Ru substituting for Al at the Σ3 (111)[1-10] symmetric tilt grain boundary in CsCl-type RuAl, most stable site, one antisite atom per 0.62 nm² | r²SCAN | nearest-neighbour Ru-Ru distance of the antisite atom 2.63 Å | shortest Ru-Al bond length at the antisite atom 3.12 Å | AIM charge of the Ru antisite -0.04 e | Hirshfeld spin moment of the Ru antisite atom 0.00 μ_B | Voronoi volume at the Ru antisite site 15.7 Å³